First-principles data

Crystal  Space group  Functional  Remark  Energy of formation [eV/atom]  experimental value
YFe2Si2  I4/mmm  BLYP  doubtful: it includes the strain energy of another functional's geometry  -0.48  -
TaRuRhCo  Pmmm  PBE  doubtful: it includes the strain energy of another functional's geometry  -0.30  -
NaLaBiI  P4/mmm  PBE  -  -1.09  -
NbAs  Fm-3m  SevenNet-l3i5 (machine-learned potential)  -  -0.41  -
WGeSi  I4mm  PBE  -  -0.11  -
α-lithium aluminate  -  LDA  -  -3.04  LiAlO2 (γ, P41212): formation enthalpy -1188.7 kJ/mol (298.15 K, solution calorimetry)
ordered W0.5Mo0.5  Cmmm  SCAN  doubtful: it includes the strain energy of another functional's geometry  0.03  -
BaSrRuTiO6  P42/mmc  PBE  -  -2.45  -
In4SbAlAs5P  Cm  PET-OMat-S (machine-learned potential)  -  -0.14  -
Ga2AlSbAs2  I-4m2  LDA  -  -0.29  -
PbTiCSe  P3m1  PET-OMAD-S (machine-learned potential)  doubtful: it includes the strain energy of another functional's geometry  0.07  -
HfZr2GeO8  Pmm2  MACE-MPA-0 (machine-learned potential)  -  -2.98  -
CsK2  P63/mmc  MACE-MPA-0 (machine-learned potential)  -  -0.01  -
In5GaAl2N6Sb2  Pm  LDA  doubtful: it includes the strain energy of another functional's geometry  -0.46  -
YSc2AlN4  P1  LDA  -  -2.17  -
Sr2HfRuO6  P4/mmm  LDA  doubtful  -3.05  -